DFT results

According to r²SCAN, amorphous TaC with one added Ge atom (initial guess: largest voids, structure relaxed, mean across sites) (remark: not checked against measurements; a learned potential made the glass; an estimate, as the glass settled further at some sites; the glass settled further at some sites) has an incorporation energy with respect to bulk Ge of 1.00 eV.
At the PBEsol on rescaled r2SCAN geometries level, He at a vacancy trap on the N sublattice of hexagonal NTa (P-62m, no. 189) (He neighbors: 3 Ta + 1 N, incl. vacancy formation energy, μ(He) from He(g), μ(N) from elemental N) (remark: not checked against measurements) shows a dissolution energy neglecting zero-point vibrations of 7.30 eV and a ΔE_sol (with r2SCAN ZPE correction) of 7.42 eV.
According to HSE06 on r2SCAN geometries, amorphous MgSiO3 with one added Ir atom (total cell charge 0, mean over cells of the lowest-energy site) (remark: not checked against measurements; a learned potential made the glass; the glass settled further in some cells) has a solution energy relative to a free iridium atom of -2.61 eV.
According to optB86b-vdW on r2SCAN geometries, In on Al's site in NbAl3 (I4/mmm) (the lowest of the inequivalent sites, rich limits set by the pure elements or spontaneous vacancies, ignoring other compounds) (remark: not checked against measurements) has a solution energy of In under Nb-rich conditions, relative to bulk In of 0.40 eV and a solution energy of In under Al-rich conditions, relative to bulk In of 0.96 eV.
At the PBEsol on rescaled r2SCAN geometries level, interstitial Br in TiAl3 (I4/mmm) (most stable site, Br takes a site of Al and pushes that atom out, Br next to 6 Al and 3 Ti, host Al displaced off the lattice sites, Br taken from Br2 gas) (remark: not checked against measurements) shows a dissolution energy neglecting zero-point vibrations of 4.25 eV and a ΔE_sol (with r2SCAN ZPE correction) of 4.26 eV.
At the PBEsol on r2SCAN geometries level, an yttrium-for-aluminum substitution (Y_Al) in cubic AlSc (Pm-3m, no. 221) (Δμi ≤ 0 and vacancy E_f ≥ 0 as the only bounds on the rich limits, no limits from other compounds) (remark: not checked against measurements) shows a solution energy of Y under Sc-rich conditions, relative to bulk Y of 0.79 eV and a solution energy of Y under Al-rich conditions, relative to bulk Y of 1.73 eV.
At the r²SCAN level, V on Hf's site in HfN (Fm-3m) (rich limits set by the pure elements or spontaneous vacancies, ignoring other compounds) (remark: not checked against measurements) shows a solution energy of V under Hf-rich conditions, relative to bulk V of 0.60 eV and a solution energy of V under N-rich conditions, relative to bulk V of -0.29 eV.
According to PBEsol on r2SCAN geometries, Pd on C's site in Ti3SiC2 (P63/mmc) (remark: not checked against measurements) has a Pd impurity formation energy, referenced to bulk Pd and diamond of 5.17 eV.
According to PBEsol on r2SCAN geometries, a platinum-for-nitrogen substitution (Pt_N) in tetragonal N3Nb4 (I4/mmm, no. 139) (most favorable crystallographically distinct site, rich conditions limited only by the pure elements or spontaneous vacancies, no other intermetallics or compounds included) (remark: not checked against measurements) has a solution energy of Pt under Nb-rich conditions, relative to bulk Pt of 4.12 eV and a solution energy of Pt under N-rich conditions, relative to bulk Pt of 6.84 eV.
At the DD-PBE0 on r2SCAN geometries level, amorphous Ge2As3Se5 with one added Ru atom (q = +2, midgap Fermi level, mean over the most stable site in each supercell) (remark: not checked against measurements; a learned potential made the glass; the guest binds to a flaw of the glass in some cells; the glass settled further in some cells) shows a solution energy relative to a free ruthenium atom of -5.01 eV.
According to RPBE on r2SCAN geometries, a silver-for-zirconium substitution (Ag_Zr) in cubic CZr (Fm-3m, no. 225) (remark: not checked against measurements) has a dissolution energy of Ag with elemental bulk Ag and Zr as reference states of 7.13 eV.
At the HSE06 on r2SCAN geometries level, W dissolved interstitially in a-Si:H with 10% H (q = +2, midgap Fermi level, mean over the most stable site in each supercell) (remark: not checked against measurements; a learned potential made the glass; charge or spin leaves the guest in some cells; an electronic state is unsure) shows a solution energy relative to a free tungsten atom of -6.44 eV.
According to PBEsol on r2SCAN geometries, amorphous MgAl2O4 with one added Co atom (q = +3, midgap Fermi level, mean over the most stable site in each supercell) (remark: not checked against measurements; a learned potential made the glass) has an incorporation energy with respect to bulk Co of 4.31 eV and a solution energy relative to a free cobalt atom of -1.51 eV.
According to optB86b-vdW on r2SCAN geometries, the rhodium interstitial (Rh_i) in cubic Ta (Im-3m, no. 229) (remark: not checked against measurements) has an E_sol(Rh) vs. bulk Rh of 2.96 eV.
According to RPBE on rescaled r2SCAN geometries, P trapped at a vacancy of Si in VSi2 (P6222) (P next to 5 V and 9 Si, including the vacancy's formation, P taken from P2 gas, removed Si referred to the pure element) (remark: not checked against measurements) has a dissolution energy neglecting zero-point vibrations of -0.68 eV and a ΔE_sol (with r2SCAN ZPE correction) of -0.65 eV.
At the PBEsol on r2SCAN geometries level, a beryllium-for-titanium substitution (Be_Ti) in orthorhombic Si2Ti (Cmcm, no. 63) (Δμi ≤ 0 and vacancy E_f ≥ 0 as the only bounds on the rich limits, no limits from other compounds) (remark: not checked against measurements) shows a solution energy of Be under Ti-rich conditions, relative to bulk Be of 3.87 eV and a solution energy of Be under Si-rich conditions, relative to bulk Be of 1.86 eV.
At the r2SCAN on r2SCAN+rVV10 geometries level, one Ne atom in amorphous HfAl2O5 (at one cell's lowest site, centred 2.3 Å from the nearest atom of the undisturbed glass, closest contact Ne to O 2.46 Å) (remark: not checked against measurements; a learned potential made the glass) shows a solution energy E_sol (gas-phase reference, negative = bound) of 0.61 eV.
According to PBEsol on rescaled r2SCAN geometries, S at a vacancy trap on the C sublattice of cubic CTa (Fm-3m, no. 225) (S adjacent to 6 Ta and 12 C, including the cost of creating the C vacancy, relative to gas-phase S2 and pure carbon) (remark: not checked against measurements) has a dissolution energy neglecting zero-point vibrations of 0.78 eV and a ΔE_sol (with r2SCAN ZPE correction) of 0.83 eV.
According to RPBE on r2SCAN geometries, an osmium-for-iridium substitution (Os_Ir) in orthorhombic IrSi (Pnma, no. 62) (remark: not checked against measurements) has a dissolution energy of Os with elemental bulk Os and Ir as reference states of 0.93 eV.
According to PBEsol on r2SCAN geometries, Sn on Si's site in RhSi (Pnma) (rich limits set by the pure elements or spontaneous vacancies, ignoring other compounds) (remark: not checked against measurements) has a solution energy of Sn under Rh-rich conditions, relative to bulk Sn of -0.20 eV and a solution energy of Sn under Si-rich conditions, relative to bulk Sn of 1.57 eV.
At the RPBE on r2SCAN geometries level, a calcium-for-platinum substitution (Ca_Pt) in cubic Al2Pt (Fm-3m, no. 225) (remark: not checked against measurements) shows a dissolution energy of Ca with elemental bulk Ca and Pt as reference states of 3.71 eV.
At the PBEsol on r2SCAN geometries level, an added Ti atom in a-SiCN:H (H content 21 at.%) (total cell charge 0, mean over cells of the lowest-energy site) (remark: not checked against measurements; the glass is a bond-switching model; the guest binds to a flaw of the glass in some cells) shows an incorporation energy with respect to bulk Ti of -2.03 eV and a solution energy relative to a free titanium atom of -7.86 eV.
At the optB86b-vdW on r2SCAN geometries level, Mg on Si's site in NbSi2 (P6222) (remark: not checked against measurements) shows a dissolution energy of Mg with elemental bulk Mg and Si as reference states of 1.33 eV.
At the PBEsol on r2SCAN geometries level, Ga on Ti's site in TiSi (Pnma) (remark: not checked against measurements) shows a dissolution energy of Ga with elemental bulk Ga and Ti as reference states of 3.57 eV.